crystal & symmetry & system & theory & remark & migration energy in the (001) plane [eV] & E$_{m}$ (3D), upper bound [eV] & highest saddle-point energy for solute jumps, relative to the most stable solute–vacancy pair [eV] \\
\hline
TaN & P-62m, no. 189 & cadmium diffusion by exchange with a vacancy, on Ta's site, paired with a vacancy of Ta & optB86b-vdW on r2SCAN geometries & not checked against measurements; activation energies built on it missed their lab check & 4.67 & 5.18 & 1.15 \\